Simulation summary

According to GGA-PBEsol, monoclinic Al<sub>4</sub>IrPt<sub>2</sub> (C2/m, No. 12) has a density of electronic states g(E) within roughly 0.2 eV on either side of the Fermi level of 0.337 states/eV per atom.
At the HSE level, hexagonal Ag<sub>2</sub>La<sub>3</sub>NiSn<sub>3</sub> (P-62m, No. 189) shows a density of electronic states g(E) within roughly 0.2 eV on either side of the Fermi level of 0.509 states/eV per atom, a Hill-averaged shear modulus G<sub>H</sub> of 33.63 GPa, an E<sub>VRH</sub> of 86.70 GPa, a C<sub>11</sub> of 106.1 GPa, a C<sub>12</sub> of 43.44 GPa and a C<sub>13</sub> of 53.97 GPa.
According to HSE, CsKAl2Pb2 (P4mm) (remark: doubtful: the k-mesh, or the interpolation on it, may be too coarse) has a density of electronic states g(E) within roughly 0.2 eV on either side of the Fermi level of 0.093 states/eV per atom.
At the MN15-L level, cubic Cr<sub>5</sub>V<sub>3</sub> (Im-3m, No. 229) shows a density of electronic states g(E) within roughly 0.2 eV on either side of the Fermi level of 0.593 states/eV per atom.
According to r²SCAN+D3(BJ), Si4GeSn3 (P3m1) (+1.6% biaxial strain in the (0001) plane) has a density of electronic states g(E) within roughly 0.2 eV on either side of the Fermi level of 0.026 states/eV per atom, a strain energy of 6.160 meV per atom and a mean in-plane stress σ<sub>∥</sub> (positive = tensile) of 2.357 GPa.
At the LDA level, Pd3Pt (P63/mmc) shows a density of electronic states g(E) within roughly 0.2 eV on either side of the Fermi level of 2.197 states/eV per atom.
According to SCAN, MgTi2B6 (P6/mmm) has a density of electronic states g(E) within roughly 0.2 eV on either side of the Fermi level of 0.193 states/eV per atom.
At the GGA-PBEsol level, HgZn2SeTe2 (C222) shows a density of electronic states g(E) within roughly 0.2 eV on either side of the Fermi level of 0.026 states/eV per atom.
At the LDA level, CuAg3Au3In3 (P3m1) (on the lattice of CuNi3Au3In3) shows a density of electronic states g(E) within roughly 0.2 eV on either side of the Fermi level of 0.318 states/eV per atom.
According to TM, Hf4AuCuC2 (P-6m2) has a density of electronic states g(E) within roughly 0.2 eV on either side of the Fermi level of 0.736 states/eV per atom.
At the HSE level, tetragonal Ag<sub>5</sub>Cu<sub>3</sub> (I4mm, No. 107) shows a density of electronic states g(E) within roughly 0.2 eV on either side of the Fermi level of 0.210 states/eV per atom, a C<sub>11</sub> of 128.3 GPa, a C<sub>12</sub> of 79.57 GPa, a C<sub>13</sub> of 90.64 GPa, a C<sub>33</sub> of 115.5 GPa and a C<sub>44</sub> of 48.93 GPa.
At the GGA-PBEsol level, monoclinic Ni<sub>2</sub>Pt<sub>6</sub>Ta (C2/m, No. 12) shows a density of electronic states g(E) within roughly 0.2 eV on either side of the Fermi level of 0.923 states/eV per atom.
At the r²SCAN level, InGa4P2Sb3 (Imm2) shows a density of electronic states g(E) within roughly 0.2 eV on either side of the Fermi level of 0.009 states/eV per atom.
At the r²SCAN level, MgAu2Al (Fm-3m) shows a density of electronic states g(E) within roughly 0.2 eV on either side of the Fermi level of 0.245 states/eV per atom, a Hill-averaged shear modulus G<sub>H</sub> of 30.90 GPa, an E<sub>VRH</sub> of 85.18 GPa, a C<sub>11</sub> of 135.1 GPa, a C<sub>12</sub> of 107.3 GPa and a C<sub>44</sub> of 52.37 GPa.
At the TPSS level, cubic CNb (F-43m, No. 216) shows a density of electronic states g(E) within roughly 0.2 eV on either side of the Fermi level of 0.471 states/eV per atom and an average band velocity magnitude at E<sub>F</sub> of 5.601 10⁵ m/s.
According to WC, orthorhombic Ge<sub>2</sub>Pd<sub>2</sub>PtSiTi<sub>3</sub> (Amm2, No. 38) has a density of electronic states g(E) within roughly 0.2 eV on either side of the Fermi level of 0.545 states/eV per atom.
According to HSE, monoclinic FeMn<sub>6</sub>Pt<sub>2</sub> (C2/m, No. 12) (remark: not the ground state) has a density of electronic states g(E) within roughly 0.2 eV on either side of the Fermi level of 0.372 states/eV per atom, a spin polarization near E<sub>F</sub> of -33.17 % and a largest on-site spin moment of 4.242 μ_B.
According to GGA-PBEsol, CsTlRuH6 (F-43m) has a density of electronic states g(E) within roughly 0.2 eV on either side of the Fermi level of 0.647 states/eV per atom.
At the AM05 level, Mg2Sc6O (Fm-3m) shows a density of electronic states g(E) within roughly 0.2 eV on either side of the Fermi level of 1.091 states/eV per atom.
At the r²SCAN level, orthorhombic Os<sub>3</sub>W (Pmmn, No. 59) shows a density of electronic states g(E) within roughly 0.2 eV on either side of the Fermi level of 0.763 states/eV per atom.
At the LDA level, trigonal Au<sub>2</sub>P<sub>2</sub>Sn (P-3m1, No. 164) shows a density of electronic states g(E) within roughly 0.2 eV on either side of the Fermi level of 0.466 states/eV per atom.
At the v2-sregTM level, Y3CuO (P4/mbm) shows a density of electronic states g(E) within roughly 0.2 eV on either side of the Fermi level of 0.767 states/eV per atom.
At the GGA-PBEsol level, rhombohedral Bi<sub>2</sub>GeSe<sub>2</sub>Te<sub>2</sub> (R-3m, No. 166) (at 2 GPa) shows a density of electronic states g(E) within roughly 0.2 eV on either side of the Fermi level of 0.425 states/eV per atom.
At the r²SCAN level, trigonal C<sub>2</sub>Hf<sub>3</sub>NbSi<sub>2</sub> (P3m1, No. 156) (+4.5% uniaxial strain along [1-100]) shows a density of electronic states g(E) within roughly 0.2 eV on either side of the Fermi level of 0.392 states/eV per atom, a strain energy of 16.14 meV per atom and a uniaxial tensile stress (negative in compression) of 7.951 GPa.